DFT results

With HSE06 (partly with r2SCAN force constants) + T-matrix and Boltzmann transport, we obtain for the point defect Ge_{In} in zinc-blende InAs (q = +1, defect density 1×10²⁰ cm⁻³, without phonon-carrier scattering) (remark: the same calculation in r2SCAN missed its lab check on dopants that give free carriers; the defect's scattering is probably a little low) a 300 K lattice thermal conductivity with phonon MFPs boundary-limited to 20 nm of 3.05 W m⁻¹ K⁻¹, a 300 K lattice thermal conductivity with phonon MFPs boundary-limited to 100 nm of 6.65 W m⁻¹ K⁻¹ and a 300 K lattice thermal conductivity with phonon MFPs boundary-limited to 1000 nm of 13.9 W m⁻¹ K⁻¹.